Calculated properties

Compound & Space group & System & Functional & Typical distance from Zn to the nearest Zn [Å] & Typical distance from Zn to the nearest Ru [Å] & Typical distance from Ru to the nearest Ru [Å] \\
\hline
Ru (elemental ruthenium) & P63/mmc & Zn randomly substituted for Ru, 6.2 per 100 lattice sites & DFT-PBEsol & 3.56 & 2.64 & 2.60 \\